Relaxed structures from a DFT study of Si on Ga's site at the Ga core of the perfect 60° dislocation in GaP (F-43m)

They can include metastable forms and reference structures, such as a clean host or a free molecule. Learned potentials proposed many of the starting structures, and made any amorphous part.

The defect in the dipole's cell (Ga287P288Si, net moment 1 μB), relaxed in r2SCAN:
576
Lattice="18.2202 -18.9769 -0.8794 21.7806 18.9769 0.4988 0 0 15.4207" pbc="T T T"
P 23.809 -0.415 -0.222
P 22.117 -3.566 0.002
Ga 17.617 -2.768 -0.014
Ga 24.33 -2.752 0.006
P 20.066 -6.722 0.145
Ga 22.283 -5.932 0.126
P 15.467 -3.609 0.069
P 19.854 -16.207 0.19
Ga 15.517 -15.415 0.242
Ga 22.144 -15.411 0.19
P 22.3 -13.037 0.217
Ga 24.574 -12.275 0.236
Ga 17.872 -12.246 0.244
P 17.906 -9.886 0.245
P 24.623 -9.877 0.214
Ga 20.123 -9.087 0.203
P 26.882 -6.642 0.19
Ga 15.632 -5.957 0.203
P 29.178 -3.279 0.169
P 15.656 -13.057 0.301
Ga 26.878 -9.067 0.253
Ga 29.136 -5.743 0.252
P 10.661 -0.659 0.265
Ga 13.52 -9.129 0.359
P 13.465 -6.8 0.36
Ga 11.186 -2.928 0.385
Ga 31.654 -2.642 0.444
P 11.314 -9.91 0.482
Ga 9.107 -6.13 0.589
P 38.904 -0.419 0.63
Ga 34.638 0.399 0.636
P 6.885 -6.784 0.695
P 9.096 -3.843 0.708
P 32.377 -0.347 0.654
Ga 4.984 -2.749 0.843
P 35.08 2.747 0.802
Ga 33.133 6.757 0.92
P 5.523 -0.43 1.035
Ga 7.871 0.298 1.044
Ga 1.182 0.423 1.008
Si 30.865 3.821 0.993
P 30.89 6.05 1.025
P 8.489 2.632 1.107
Ga 28.662 9.881 1.127
P 28.756 3.127 1.161
Ga 10.912 3.32 1.232
P 10.881 5.776 1.213
Ga 26.477 6.832 1.221
P 13.133 9.087 1.233
P 26.452 9.15 1.229
Ga 29.127 0.819 1.32
P 24.329 5.952 1.317
Ga 13.126 6.66 1.284
P 19.873 9.08 1.332
Ga 15.388 9.877 1.303
Ga 22.088 9.887 1.311
P 22.146 12.249 1.336
P 15.451 12.27 1.304
Ga 17.723 13.034 1.348
Ga 24.36 13.071 1.299
P 15.623 2.728 1.414
Ga 17.838 3.544 1.444
Ga 24.468 3.6 1.371
P 17.694 5.915 1.362
Ga 19.911 6.713 1.361
P 17.922 15.403 1.405
P 24.535 15.426 1.374
Ga 20.208 16.215 1.416
P 13.863 -0.512 1.498
P 22.317 2.755 1.463
Ga 16.012 0.37 1.596
P 20.519 -0.42 1.686
P 27.154 -0.299 1.692
Ga 22.686 0.405 1.676
P 18.757 -3.572 1.936
Ga 20.944 -2.767 1.901
P 25.577 -3.496 1.974
Ga 14.347 -2.81 1.977
Ga 27.825 -2.608 2.007
Ga 18.789 -15.404 2.127
Ga 21.196 -12.243 2.146
P 21.244 -9.871 2.133
Ga 23.486 -9.084 2.131
P 16.744 -6.741 2.13
P 23.45 -6.701 2.068
Ga 18.935 -5.931 2.064
Ga 25.687 -5.882 2.092
P 16.541 -16.231 2.16
P 18.954 -13.04 2.165
Ga 14.602 -12.24 2.241
P 27.997 -9.913 2.198
Ga 16.809 -9.093 2.177
P 30.266 -6.611 2.209
P 14.611 -9.902 2.272
Ga 12.372 -6.032 2.304
Ga 32.555 -5.883 2.347
P 12.257 -3.714 2.291
Ga 10.227 -9.158 2.435
P 32.716 -3.496 2.396
P 10.202 -6.855 2.489
Ga 35.065 -2.755 2.458
Ga 31.25 0.647 2.488
Ga 5.844 -5.968 2.647
P 35.598 -0.423 2.579
Ga 37.877 0.4 2.572
P 5.933 -3.631 2.746
Ga 8.145 -2.97 2.675
Ga 34.083 3.645 2.721
P 31.85 2.957 2.792
P 34.174 5.969 2.83
P 2.212 -0.398 2.931
P 8.764 -0.704 2.997
Ga 4.504 0.411 2.961
P 5.011 2.751 2.996
Ga 7.364 3.476 3.03
P 7.466 5.874 3.05
Ga 29.782 6.826 2.997
P 29.777 9.134 3.024
Ga 27.648 3.797 3.136
P 27.583 6.101 3.138
Ga 9.751 6.629 3.12
Ga 12.008 9.93 3.139
P 12.172 2.612 3.198
P 14.303 5.888 3.234
Ga 23.225 6.74 3.249
P 16.519 9.081 3.24
P 23.182 9.095 3.233
Ga 25.371 9.924 3.173
P 25.411 12.261 3.213
Ga 12.621 0.241 3.317
P 25.579 2.815 3.306
Ga 14.409 3.496 3.302
P 21.035 5.924 3.295
Ga 16.542 6.697 3.277
Ga 18.759 9.869 3.26
P 18.825 12.24 3.274
Ga 21.065 13.043 3.273
P 21.263 15.406 3.334
Ga 23.511 16.241 3.318
P 19.003 2.751 3.397
Ga 21.19 3.563 3.375
P 17.191 -0.425 3.572
P 23.861 -0.399 3.635
Ga 19.364 0.395 3.574
Ga 26.003 0.49 3.572
Ga 17.618 -2.766 3.842
P 15.469 -3.605 3.924
P 22.123 -3.558 3.857
Ga 24.339 -2.744 3.859
P 19.852 -16.208 4.046
Ga 22.143 -15.411 4.046
P 20.068 -6.719 4
P 26.88 -6.643 4.042
Ga 22.286 -5.927 3.979
P 29.159 -3.281 4.014
Ga 15.48 -15.418 4.087
P 22.3 -13.038 4.073
Ga 24.573 -12.275 4.09
Ga 17.865 -12.248 4.098
P 17.904 -9.887 4.099
P 24.623 -9.878 4.068
Ga 20.122 -9.086 4.057
Ga 26.877 -9.068 4.107
Ga 15.636 -5.952 4.058
Ga 29.131 -5.745 4.102
P 10.662 -0.66 4.12
P 15.646 -13.06 4.156
Ga 13.527 -9.118 4.215
P 13.47 -6.792 4.216
Ga 11.186 -2.929 4.24
P 11.33 -9.896 4.338
Ga 31.603 -2.607 4.297
Ga 9.108 -6.132 4.444
P 6.887 -6.791 4.547
P 38.905 -0.421 4.489
P 32.176 -0.26 4.457
Ga 34.516 0.424 4.48
P 9.097 -3.845 4.562
P 35.023 2.759 4.639
Ga 4.984 -2.75 4.699
Ga 30.886 3.814 4.818
Ga 33.122 6.771 4.781
P 5.524 -0.431 4.891
Ga 7.871 0.298 4.9
Ga 1.181 0.423 4.864
P 30.898 6.106 4.884
P 8.489 2.632 4.963
P 28.739 3.016 5.015
Ga 28.668 9.872 4.982
Ga 10.912 3.32 5.088
P 10.881 5.777 5.068
Ga 13.125 6.661 5.138
Ga 26.483 6.828 5.085
P 13.132 9.088 5.087
P 26.457 9.146 5.086
Ga 24.47 3.603 5.233
P 17.694 5.916 5.219
P 24.332 5.953 5.175
Ga 19.911 6.713 5.219
P 19.874 9.08 5.189
Ga 15.388 9.879 5.158
Ga 22.089 9.886 5.168
P 22.147 12.248 5.192
P 15.452 12.272 5.159
Ga 17.723 13.035 5.204
Ga 24.361 13.069 5.158
P 24.535 15.424 5.232
P 15.624 2.729 5.27
P 22.32 2.755 5.317
Ga 17.84 3.544 5.301
P 17.92 15.404 5.261
Ga 20.207 16.213 5.271
P 13.864 -0.511 5.354
P 20.529 -0.419 5.538
Ga 16.013 0.371 5.453
Ga 22.699 0.406 5.522
P 27.154 -0.338 5.556
P 18.759 -3.57 5.791
P 25.574 -3.508 5.83
Ga 14.348 -2.809 5.833
Ga 20.947 -2.766 5.756
Ga 29.059 0.867 5.813
P 23.448 -6.705 5.923
Ga 18.937 -5.93 5.919
Ga 25.685 -5.892 5.947
Ga 27.83 -2.651 5.879
P 16.519 -16.229 6.005
Ga 18.773 -15.405 5.975
P 18.948 -13.041 6.018
Ga 21.192 -12.244 6
P 21.242 -9.873 5.988
Ga 16.81 -9.091 6.033
Ga 23.483 -9.087 5.985
P 16.746 -6.74 5.985
Ga 14.597 -12.239 6.099
P 14.614 -9.9 6.127
P 27.997 -9.912 6.053
P 30.264 -6.607 6.06
P 12.257 -3.712 6.146
Ga 12.373 -6.03 6.16
Ga 32.552 -5.87 6.193
P 32.707 -3.476 6.232
Ga 10.228 -9.158 6.29
P 10.203 -6.854 6.345
Ga 35.056 -2.745 6.306
P 35.552 -0.406 6.401
Ga 37.848 0.404 6.409
Ga 5.846 -5.973 6.501
Ga 8.145 -2.972 6.53
Ga 31.353 0.686 6.495
P 5.934 -3.635 6.6
Ga 34.091 3.643 6.605
P 31.892 2.959 6.71
P 34.174 5.97 6.686
P 2.213 -0.397 6.785
Ga 4.505 0.411 6.817
Ga 29.799 6.833 6.841
P 8.764 -0.705 6.851
P 5.01 2.751 6.851
Ga 7.364 3.476 6.885
P 7.466 5.874 6.905
P 29.775 9.141 6.889
Ga 27.651 3.77 6.968
P 27.603 6.08 6.986
Ga 9.751 6.63 6.974
Ga 12.008 9.931 6.993
Ga 25.377 9.915 7.033
P 12.173 2.612 7.053
P 14.303 5.889 7.089
Ga 16.541 6.698 7.132
Ga 23.228 6.738 7.108
P 16.518 9.081 7.094
P 23.185 9.092 7.089
Ga 18.758 9.869 7.115
P 18.825 12.24 7.129
P 25.413 12.254 7.07
Ga 21.065 13.043 7.128
Ga 12.62 0.241 7.171
P 25.574 2.805 7.17
Ga 14.409 3.497 7.157
Ga 21.195 3.56 7.233
P 21.038 5.922 7.152
P 21.263 15.406 7.189
Ga 23.51 16.243 7.172
P 19.007 2.75 7.252
P 17.197 -0.424 7.426
Ga 19.372 0.395 7.428
Ga 25.985 0.478 7.447
P 23.852 -0.413 7.492
P 22.123 -3.562 7.713
Ga 17.62 -2.765 7.697
Ga 24.34 -2.756 7.718
Ga 22.285 -5.93 7.836
P 15.47 -3.605 7.779
P 19.841 -16.206 7.898
Ga 22.136 -15.411 7.899
P 22.297 -13.038 7.927
Ga 24.572 -12.277 7.945
P 24.621 -9.879 7.923
Ga 20.122 -9.086 7.913
P 20.067 -6.72 7.855
P 26.88 -6.646 7.899
Ga 15.636 -5.951 7.913
P 29.167 -3.29 7.88
Ga 15.494 -15.417 7.954
P 15.648 -13.058 8.012
Ga 17.865 -12.247 7.954
P 17.906 -9.887 7.955
Ga 26.876 -9.071 7.962
Ga 29.133 -5.754 7.961
P 10.662 -0.659 7.976
Ga 13.526 -9.118 8.069
P 13.47 -6.792 8.071
Ga 11.186 -2.928 8.096
P 11.329 -9.897 8.193
Ga 31.623 -2.63 8.164
Ga 9.107 -6.132 8.299
P 38.89 -0.415 8.327
P 6.885 -6.789 8.406
P 9.097 -3.845 8.418
P 32.258 -0.308 8.381
Ga 34.563 0.422 8.356
P 35.05 2.759 8.515
Ga 4.986 -2.752 8.553
Ga 33.118 6.768 8.635
P 5.526 -0.433 8.745
Ga 1.172 0.425 8.712
Ga 30.897 3.802 8.691
P 30.896 6.099 8.74
Ga 7.873 0.298 8.754
P 8.49 2.631 8.817
Ga 28.666 9.876 8.84
P 28.743 3.003 8.874
Ga 10.912 3.32 8.942
P 10.881 5.777 8.922
Ga 26.501 6.796 8.939
P 13.132 9.089 8.941
P 26.463 9.124 8.942
P 24.338 5.946 9.032
Ga 13.125 6.662 8.993
P 19.874 9.079 9.043
Ga 15.386 9.883 9.01
Ga 22.089 9.886 9.022
P 22.148 12.247 9.046
P 15.448 12.279 9.008
Ga 24.361 13.072 9.009
P 15.625 2.729 9.124
Ga 24.474 3.595 9.1
P 17.694 5.915 9.073
Ga 19.911 6.712 9.073
Ga 17.72 13.041 9.055
P 17.916 15.411 9.108
P 24.536 15.426 9.084
Ga 20.203 16.218 9.122
P 13.863 -0.511 9.208
P 22.322 2.751 9.177
Ga 17.841 3.544 9.156
Ga 16.012 0.37 9.305
P 20.533 -0.42 9.395
P 27.164 -0.342 9.422
Ga 22.705 0.403 9.386
P 18.759 -3.571 9.646
Ga 20.947 -2.768 9.612
P 25.575 -3.511 9.689
Ga 14.347 -2.81 9.687
Ga 27.832 -2.655 9.741
Ga 29.081 0.852 9.677
Ga 18.778 -15.404 9.837
P 21.242 -9.873 9.843
Ga 23.484 -9.088 9.841
P 16.746 -6.74 9.841
P 23.448 -6.706 9.779
Ga 18.936 -5.93 9.775
Ga 25.685 -5.895 9.804
P 16.526 -16.228 9.873
P 18.951 -13.041 9.874
Ga 21.193 -12.244 9.855
P 27.997 -9.914 9.909
Ga 16.81 -9.092 9.888
P 30.265 -6.612 9.919
Ga 14.598 -12.239 9.954
P 14.614 -9.9 9.982
Ga 12.372 -6.031 10.014
P 12.257 -3.713 10.002
Ga 10.226 -9.16 10.142
Ga 32.555 -5.882 10.054
P 32.716 -3.493 10.099
P 10.202 -6.856 10.2
Ga 35.065 -2.751 10.165
P 35.589 -0.415 10.269
Ga 37.871 0.403 10.269
Ga 5.846 -5.973 10.359
Ga 8.145 -2.972 10.386
Ga 31.371 0.682 10.361
P 5.934 -3.635 10.457
Ga 34.088 3.642 10.467
P 34.174 5.97 10.541
P 2.212 -0.396 10.632
P 31.889 2.958 10.603
P 8.764 -0.705 10.707
Ga 4.504 0.411 10.666
P 5.009 2.751 10.702
Ga 7.363 3.475 10.738
Ga 29.797 6.829 10.689
P 29.774 9.136 10.746
P 7.465 5.874 10.759
Ga 9.751 6.629 10.83
Ga 12.008 9.928 10.85
P 12.172 2.612 10.908
Ga 27.675 3.723 10.862
P 14.302 5.889 10.943
P 27.613 6.046 10.85
P 16.518 9.082 10.946
P 23.185 9.092 10.942
Ga 25.374 9.922 10.874
P 25.411 12.259 10.92
Ga 12.62 0.241 11.026
P 25.58 2.795 11.036
Ga 14.409 3.497 11.011
P 21.037 5.922 11.005
Ga 16.541 6.698 10.985
Ga 23.227 6.736 10.96
Ga 18.758 9.87 10.968
P 18.824 12.241 10.979
Ga 21.065 13.045 10.98
P 21.263 15.408 11.038
Ga 23.511 16.243 11.024
P 19.007 2.75 11.108
Ga 21.196 3.56 11.09
P 17.191 -0.426 11.278
Ga 19.364 0.394 11.279
Ga 26.01 0.47 11.327
P 23.866 -0.412 11.354
P 15.469 -3.606 11.634
P 22.122 -3.563 11.569
Ga 17.618 -2.766 11.551
Ga 24.339 -2.756 11.576
P 20.067 -6.721 11.711
Ga 22.285 -5.931 11.691
P 29.168 -3.292 11.74
P 19.855 -16.207 11.752
Ga 15.487 -15.417 11.819
Ga 22.144 -15.411 11.753
P 22.3 -13.038 11.782
Ga 24.573 -12.276 11.8
Ga 17.868 -12.248 11.809
P 17.905 -9.887 11.811
P 24.622 -9.879 11.779
Ga 20.122 -9.087 11.769
Ga 26.877 -9.071 11.818
P 26.88 -6.647 11.756
Ga 15.635 -5.953 11.767
Ga 29.133 -5.753 11.818
P 10.662 -0.66 11.831
P 15.65 -13.059 11.867
Ga 13.526 -9.12 11.923
P 13.469 -6.793 11.926
P 11.327 -9.9 12.047
Ga 11.186 -2.929 11.951
Ga 31.625 -2.638 12.023
Ga 9.107 -6.132 12.154
P 38.915 -0.421 12.182
P 32.287 -0.317 12.231
Ga 34.588 0.417 12.212
P 6.887 -6.793 12.264
P 9.097 -3.845 12.273
Ga 4.983 -2.749 12.407
P 35.033 2.761 12.387
Ga 33.116 6.766 12.486
P 5.521 -0.43 12.599
Ga 7.87 0.298 12.609
Ga 1.188 0.423 12.566
Ga 30.862 3.796 12.565
P 30.892 6.093 12.594
P 8.488 2.632 12.672
Ga 28.669 9.87 12.697
P 28.747 2.929 12.79
Ga 10.911 3.32 12.797
P 10.88 5.776 12.778
Ga 13.125 6.66 12.849
Ga 26.482 6.827 12.763
P 13.132 9.087 12.798
P 26.455 9.146 12.785
P 17.693 5.916 12.927
P 24.335 5.945 12.883
Ga 19.91 6.713 12.926
P 19.872 9.081 12.897
Ga 15.388 9.876 12.865
Ga 22.088 9.888 12.874
P 22.145 12.25 12.9
P 15.453 12.267 12.864
Ga 17.724 13.033 12.91
Ga 24.36 13.071 12.863
P 24.534 15.426 12.939
P 15.623 2.728 12.979
P 22.326 2.754 13.034
Ga 17.838 3.544 13.009
Ga 24.483 3.592 12.964
P 17.926 15.401 12.963
Ga 20.212 16.214 12.977
P 13.863 -0.512 13.064
P 20.519 -0.422 13.242
Ga 16.012 0.37 13.161
Ga 22.686 0.403 13.23
P 27.176 -0.343 13.302
P 18.757 -3.572 13.501
P 25.572 -3.513 13.546
Ga 14.347 -2.81 13.543
Ga 20.944 -2.769 13.466
P 23.447 -6.707 13.635
Ga 18.935 -5.931 13.63
Ga 27.827 -2.648 13.596
P 16.546 -16.231 13.721
Ga 18.791 -15.404 13.688
P 18.955 -13.04 13.729
Ga 21.196 -12.244 13.71
P 21.243 -9.873 13.698
Ga 16.81 -9.091 13.743
Ga 23.484 -9.088 13.696
P 16.744 -6.741 13.696
Ga 25.683 -5.894 13.66
Ga 14.608 -12.236 13.808
P 14.613 -9.9 13.838
P 27.997 -9.914 13.765
P 30.266 -6.612 13.776
Ga 12.373 -6.032 13.87
Ga 32.559 -5.892 13.907
P 12.257 -3.713 13.857
P 32.73 -3.508 13.946
Ga 29.06 0.827 13.859
Ga 10.228 -9.157 13.994
Ga 35.077 -2.758 14.016
P 10.202 -6.855 14.056
P 35.626 -0.427 14.112
Ga 37.895 0.399 14.119
Ga 5.843 -5.968 14.211
Ga 8.144 -2.971 14.24
Ga 31.427 0.646 14.224
P 5.932 -3.631 14.31
Ga 34.091 3.655 14.349
P 34.18 5.976 14.393
P 2.212 -0.396 14.494
Ga 4.503 0.412 14.526
P 31.857 2.987 14.52
Ga 29.783 6.824 14.528
P 8.763 -0.704 14.562
P 5.011 2.752 14.56
Ga 7.364 3.476 14.595
P 7.466 5.874 14.615
P 29.78 9.131 14.609
Ga 27.655 3.83 14.65
P 27.577 6.125 14.688
Ga 9.751 6.629 14.685
Ga 12.008 9.929 14.706
Ga 25.372 9.92 14.731
P 12.172 2.612 14.763
P 14.303 5.888 14.799
Ga 16.541 6.697 14.842
Ga 23.226 6.74 14.811
P 16.518 9.081 14.804
P 23.182 9.095 14.796
Ga 18.758 9.869 14.824
P 18.824 12.24 14.838
P 25.411 12.259 14.776
Ga 21.064 13.044 14.837
Ga 12.62 0.241 14.882
P 25.603 2.794 14.895
Ga 14.409 3.496 14.867
Ga 21.19 3.56 14.941
P 21.036 5.923 14.859
P 21.263 15.407 14.899
Ga 23.51 16.243 14.882
P 19.002 2.75 14.961
P 17.192 -0.427 15.135
Ga 19.366 0.394 15.136
Ga 25.949 0.435 15.156
